First-principles data

At the r2SCAN+rVV10 level, Sr2EuTe3 [P-3m1] shows a modulus of the Eu atomic spin moment with SO coupling of 6.88 μ_B and a net spin moment μ_S from a spin-orbit calculation of 6.98 μB per formula unit.
According to r2SCAN, Sc4PNS2 [P2/m, no. 10] has a 3d-projected electron count per Sc site in the occupied bands of 1.7, a centroid of the occupied Sc 3d PDOS (E_F = 0) of -3.41 eV, a 3p-projected electron count per P site in the occupied bands of 4.0, a centroid of the occupied P 3p PDOS (E_F = 0) of -3.64 eV, a 2p-projected electron count per N site in the occupied bands of 4.3 and a centroid of the occupied N 2p PDOS (E_F = 0) of -4.03 eV.